Calculations on PdYb (Pm-3m) with r2SCAN yield a free-carrier plasma energy without interband screening of 3.83 eV, a ħω of the lowest plasmon of 10.93 eV, a −Re(ε)/Im(ε) at a wavelength of 633 nm of 1.1, a percentage of solar radiation absorbed by an opaque slab of 34 %, a visible transmittance T_vis at a film thickness of 10 nm of 41 % and an average interband ε₂ between 800 and 2500 nm of 41.
Calculations on ordered CoSe1.5S0.5 (C2/m) with r2SCAN+rVV10 yield a free-carrier plasma energy without interband screening of 3.73 eV, a lowest principal unscreened plasma frequency of 2.69 eV, a ħω of the lowest plasmon of 21.96 eV, a percentage of solar radiation absorbed by an opaque slab of 46 %, a visible transmittance T_vis at a film thickness of 10 nm of 28 % and a bandwidth of hyperbolic dispersion of 0.00 eV.
Calculations on GaPt4La2As3 (P-4m2) with r2SCAN yield a free-carrier plasma energy without interband screening of 4.07 eV, a lowest principal unscreened plasma frequency of 3.43 eV, a ħω of the lowest plasmon of 13.43 eV, a percentage of solar radiation absorbed by an opaque slab of 48 %, a visible transmittance T_vis at a film thickness of 10 nm of 30 % and a bandwidth of hyperbolic dispersion of 0.00 eV.
With r2SCAN, we obtain for Al6AuCuTh2 (P4mm) a free-carrier plasma energy without interband screening of 2.91 eV, a lowest principal unscreened plasma frequency of 2.69 eV, a ħω of the lowest plasmon of 14.49 eV, a −Re(ε)/Im(ε) at a wavelength of 633 nm of 0.09, a percentage of solar radiation absorbed by an opaque slab of 38 % and a visible transmittance T_vis at a film thickness of 10 nm of 20 %.
With r2SCAN, we obtain for MnNb2Ta (P4/mmm) a free-carrier plasma energy without interband screening of 5.22 eV, a lowest principal unscreened plasma frequency of 3.66 eV, a ħω of the lowest plasmon of 20.57 eV, a −Re(ε)/Im(ε) at a wavelength of 633 nm of 0.29, a percentage of solar radiation absorbed by an opaque slab of 34 % and a visible transmittance T_vis at a film thickness of 10 nm of 20 %.
With r2SCAN, we obtain for Ca2RhCu3 (R-3m) a free-carrier plasma energy without interband screening of 4.07 eV, a ħω of the lowest plasmon of 9.91 eV, a −Re(ε)/Im(ε) at a wavelength of 633 nm of 0.37, a percentage of solar radiation absorbed by an opaque slab of 37 %, a visible transmittance T_vis at a film thickness of 10 nm of 24 % and a bandwidth of hyperbolic dispersion of 0.00 eV.
Calculations on SnTi4SiC2 (P-6m2) with r2SCAN yield a free-carrier plasma energy without interband screening of 4.22 eV, a lowest principal unscreened plasma frequency of 2.91 eV, a ħω of the lowest plasmon of 16.52 eV, a percentage of solar radiation absorbed by an opaque slab of 47 %, a visible transmittance T_vis at a film thickness of 10 nm of 24 % and a bandwidth of hyperbolic dispersion of 0.00 eV.
Calculations on RuNiLa2 (P21/m) with r2SCAN yield a free-carrier plasma energy without interband screening of 2.44 eV, a lowest principal unscreened plasma frequency of 1.74 eV, a ħω of the lowest plasmon of 10.88 eV, a −Re(ε)/Im(ε) at a wavelength of 633 nm of 0.12, a percentage of solar radiation absorbed by an opaque slab of 39 % and a visible transmittance T_vis at a film thickness of 10 nm of 17 %.
Calculations on Al2PdNi3Ti2 (P-4m2) with r2SCAN yield a free-carrier plasma energy without interband screening of 4.09 eV, a ħω of the lowest plasmon of 15.98 eV, a percentage of solar radiation absorbed by an opaque slab of 47 %, a visible transmittance T_vis at a film thickness of 10 nm of 25 %, a bandwidth of hyperbolic dispersion of 0.00 eV and an average interband ε₂ between 800 and 2500 nm of 26.
Calculations on AlCuNi (Pnma) with r2SCAN yield a free-carrier plasma energy without interband screening of 5.79 eV, a lowest principal unscreened plasma frequency of 4.70 eV, a ħω of the lowest plasmon of 17.12 eV, a −Re(ε)/Im(ε) at a wavelength of 633 nm of 0.34, a percentage of solar radiation absorbed by an opaque slab of 36 % and a visible transmittance T_vis at a film thickness of 10 nm of 30 %.
With r2SCAN, we obtain for Nb3Ag2TeSe6 (Amm2) a free-carrier plasma energy without interband screening of 1.78 eV, a lowest principal unscreened plasma frequency of 1.23 eV, a ħω of the lowest plasmon of 0.65 eV, a width Δ(ħω) of the transparency band above the plasmon of 0.46 eV, a percentage of solar radiation absorbed by an opaque slab of 62 % and a visible transmittance T_vis at a film thickness of 10 nm of 36 %.
With r2SCAN, we obtain for Al2PuSi2 (Imma) a free-carrier plasma energy without interband screening of 1.71 eV, a lowest principal unscreened plasma frequency of 0.72 eV, a ħω of the lowest plasmon of 16.76 eV, a −Re(ε)/Im(ε) at a wavelength of 633 nm of 0.02, a percentage of solar radiation absorbed by an opaque slab of 38 % and a visible transmittance T_vis at a film thickness of 10 nm of 14 %.